First-principles data

crystal & space group & functional & atomic volume [Å3/atom] \\
\hline
KH3Se2O6 & Pbcn & optB88-vdW & 13 \\